CuPtScSn (F-43m, cubic) by GGA-PBEsol -> volume per atom 16.7 Å3/atom
Al4NiPb4Pd3 (P-43m, cubic) by GGA-PBEsol -> volume per atom 20.2 Å3/atom